Computed values

triclinic BiPF10 (P-1, no. 2), +2% biaxial strain in the (010) plane; PBE+D3(BJ); longest Bi–neighbour distance in the first coordination sphere: 2.228 Å; out-of-plane strain ε_⊥ for the (010) orientation: -1.232 %